Calculated properties

[r2SCAN] CuZnP [R3m]: density of states at the Fermi level = 0.075 per eV per atom
[r2SCAN] YAu2Sb [I4/mmm]: Y-4d N(EF) per eV per Y atom = 0.47, Au-5d N(EF) per eV per Au atom = 0.063, Sb-5s N(EF) per eV per Sb atom = 0.049, Sb-5p N(EF) per eV per Sb atom = 0.30
[r2SCAN] Pt4Cd3Al [P4/mmm]: occupation n_5d per Pt atom = 9.3, EF-referenced center of mass of the occupied Pt 5d partial DOS = -3.40 eV, occupation n_4d per Cd atom = 10, EF-referenced center of mass of the occupied Cd 4d partial DOS = -9.21 eV, occupation n_3p per Al atom = 2.3, EF-referenced center of mass of the occupied Al 3p partial DOS = -5.15 eV
[r2SCAN] Y8CuGa2 [C2/m]: elastic tensor component C46 = 4.0 GPa
[r2SCAN] CaIr5Zn7 [Imm2]: resistivity × MFP, worst axis = 34.7 ×10⁻¹⁶ Ω m²
[r2SCAN] Sc4O5 [I4/m]: optical absorption per unit volume of a small spherical particle in water between 400 and 700 nm = 46 μm²/μm³, optical absorption per unit volume of a small spherical particle in water between 700 and 1350 nm = 13 μm²/μm³
[r2SCAN] MgHf3Pd4 [P4/mmm]: mean Mg Bader volume = 5.8 Å^3, mean Hf Bader volume = 14.0 Å^3, mean Pd Bader volume = 23.5 Å^3
[r2SCAN+rVV10] K3Nd3P4S16 [C2/c]: P–S nearest-neighbor distance = 2.02 Å, Nd–S nearest-neighbor distance = 2.84 Å, K–S nearest-neighbor distance = 3.17 Å
[r2SCAN] La2PtZn3Ga4 [P-4m2]: mean La Bader volume = 22.5 Å^3, mean Pt Bader volume = 24.6 Å^3, mean Zn Bader volume = 17.1 Å^3, mean Ga Bader volume = 18.5 Å^3
[r2SCAN] Ca4Mg3In2 [P-3m1]: imaginary part of the dielectric constant due to interband transitions at 3 eV = 7.6, imaginary part of the dielectric constant due to interband transitions at 5 eV = 3.1
[r2SCAN+rVV10] Rb2Al2Sb3 [C2/m]: average volume per atom = 33.9 A^3/atom
[r2SCAN] LaZrTaIr2 [I-4m2]: Ta–Ir nearest-neighbor distance = 2.63 Å, Zr–Ir nearest-neighbor distance = 2.63 Å, La–Ir nearest-neighbor distance = 3.47 Å
[r2SCAN] Ta2NbAlB8 [P6/mmm]: optical absorption per unit volume of a small spherical particle in water between 400 and 700 nm = 15 μm²/μm³, optical absorption per unit volume of a small spherical particle in water between 700 and 1350 nm = 4.5 μm²/μm³
[r2SCAN] Sr2Rh2Ga3 [C2/m]: average volume per atom = 21.3 A^3/atom
[r2SCAN+rVV10] MnC12N4H8Se2Cl2 [P-1]: average spin moment per Mn atom including induced moments = 5 Bohr magnetons
[r2SCAN] ZrZn2Ga [P4/mmm]: average volume per atom = 16.4 A^3/atom
[r2SCAN+rVV10 shifted to the HSE06 gap] PbTcCl6 [C2/m]: threshold energy for direct absorption of 1 per micrometer = 2.89 eV, calculated onset–gap separation (E_onset − E_gap) = 0.07 eV, threshold energy for direct absorption of 10 per micrometer = 2.95 eV, α at 589 nm (direct transitions only) = 0.00 per μm, ideal solar cell efficiency for a 0.5 μm thick absorber with direct absorption only = 5.7 %
[r2SCAN] La3YIn12 [P4/mmm]: ΔHf = -0.57 eV per atom
[r2SCAN+rVV10] CaMgBr4 [C2/m]: magnitude of the Mg quadrupole coupling constant = 1.62 MHz, maximum magnesium nuclear quadrupole resonance (NQR) frequency = 0.446 MHz
[r2SCAN] NpO2 [Fm-3m]: electron density-of-states effective mass = 8.6 m0, effective density of states at the conduction band edge at 300 K = 6.3e+20 per cm³, energy offset of the next same-spin conduction band = 0.44 eV, energy separation to the opposite-spin conduction band minimum = 0.88 eV, hole effective mass = 3.8 m0, valence band DOS mass = 7.4 m0
[r2SCAN+U] alpha-MnMoO4-type CrVO4 [C2/m]: mean net atomic charge of Cr from Bader analysis = 1.95 e, mean net atomic charge of V from Bader analysis = 2.31 e, mean net atomic charge of O from Bader analysis = -1.07 e
[r2SCAN] CaPt2Si2 [I4/mmm]: density of states at the Fermi level = 0.47 per eV per atom
[r2SCAN+rVV10] C38H38O4 [P-1]: average volume per atom = 8.9 A^3/atom
[r2SCAN] AuZnIn [F-43m]: density of states at the Fermi level = 0.33 per eV per atom
[r2SCAN] Rh5InGa4 [P4/mmm] (remark: metallic, and in good metals electrons carry most of the heat): Pugh's ductility index (B/G) = 2.44, compressional wave velocity = 5.36 km s⁻¹, sound velocity vT (shear mode) = 2.76 km s⁻¹, mean sound velocity vm = 3.09 km s⁻¹, Debye characteristic temperature = 380 K, minimum lattice thermal conductivity = 1.0 W/mK
[r2SCAN] Sr2Cu2TeSF2 [P4mm]: copper electric field gradient (Vzz) = 1.21 ×10²¹ V/m², asymmetry parameter of the electric field gradient at Cu = 0.96, magnitude of the Cu quadrupole coupling constant = 6.43 MHz, maximum copper nuclear quadrupole resonance (NQR) frequency = 3.67 MHz, tellurium electric field gradient (Vzz) = 12.8 ×10²¹ V/m², asymmetry parameter of the electric field gradient at Te = 0.00
[r2SCAN] Ba7PdAg4 [Cm]: G = 7.3 GPa, Young's modulus of elasticity = 19.2 GPa, Poisson coefficient = 0.32, volumetric mass density = 4.91 g/cm³, bulk modulus (K) = 18.2 GPa, universal elastic anisotropy index = 0.70
[r2SCAN] BiMgTeO6 [P-31c]: Bi-6s N(EF) per eV per Bi atom = 0.52, Bi-6p N(EF) per eV per Bi atom = 0.016, Te-5s N(EF) per eV per Te atom = 0.013, Te-5p N(EF) per eV per Te atom = 0.033, O-2p N(EF) per eV per O atom = 0.26
[r2SCAN+rVV10] BaAlCl5 [C2/c]: Al–Cl nearest-neighbor distance = 2.14 Å, Ba–Cl nearest-neighbor distance = 2.91 Å
[r2SCAN] CsKB8O12F2 [P321]: mh* (ab plane) = 7.8 m0, m*h,∥c = 36 m0
[r2SCAN] Sc2ZrRh5Ge2 [P4/mbm]: interband ε2 averaged over 800–2500 nm = 36
[r2SCAN+rVV10] Tl3CdBr6 [P21/c]: ωp = 1.38 eV, √⟨v_F²⟩ = 2.52 ×10⁵ m/s, ρλ = 67.5 ×10⁻¹⁶ Ω m², plasma frequency along the direction where it is lowest = 0.93 eV, highest plasma frequency ωp in any direction = 1.68 eV, resistivity–mean free path product along the best axis = 44.2 ×10⁻¹⁶ Ω m²